We ran r2SCAN+rVV10 on LiMgIr4Sn4 in Pmm2 and found that its density of states within about 0.2 eV of the Fermi energy is 0.395 states/eV per atom.
We ran HSE06+D3(BJ) on C5H4N2O2 in P2_1/m (pressure: 1 GPa) and found that its lowest zone-centre optic mode frequency (negative when imaginary) is 44.37 1/cm.
When V6RuCo in Pm-3 is calculated with r²SCAN, the cell length a is 4.690 Å, the density ρ is 7.493 g/cc, the avg. NN distance rNN is 2.394 Å, the minimum first-shell coordination distance d_min of Co is 2.616 Å and the longest Co–neighbour distance in the first coordination sphere is 2.616 Å.
We ran LAK on CrFe3 in R-3m (remark: doubtful) and found that its net magnetic moment μ is 1.52 Bohr magnetons per atom.
We ran HISS on FeInF6 in R-3m (remark: not the ground state) and found that its highest spin moment of any atom is 4.290 Bohr magnetons.
We ran GGA-PBEsol on CrWN2 in Pmm2 (biaxial ε∥ = -0.8%, (001) plane) and found that its density of states within about 0.2 eV of the Fermi energy is 0.596 states/eV per atom, its mean carrier speed at the Fermi energy is 3.494 10⁵ m/s, its strain-induced change in total energy is 3.394 meV/atom and its average in-plane normal stress (+ tensile, − compressive) is -7.138 GPa.
When SnSSe in R3m is calculated with HSE06+D3(BJ) (remark: doubtful: it relaxed to a cell whose proportions differ from the given one's by over 8%), the mean atomic volume is 22.5 Å³ per atom.
When Fe3Cd2B2 in Cmmm is calculated with MACE-MPA-0 (machine-learned potential), the mean atomic volume is 12.2 Å³ per atom.
When ordered Mg0.2Cd0.4Hg0.4Te in Cm is calculated with PET-OMat-S (machine-learned potential), the mean atomic volume is 36.2 Å³ per atom.
When Co4CuSe8 in F-43m is calculated with PET-OMat-S (machine-learned potential), the mean atomic volume is 19.0 Å³ per atom.
When YCr2Si2 in I4/mmm (biaxial ε∥ = +2%, (001) plane) is calculated with GGA-PBEsol, the net magnetic moment μ is 0.00 Bohr magnetons per atom.
We ran HSE06+D3 on OsCl4 in Cmmm and found that its highest spin moment of any atom is 1.477 Bohr magnetons.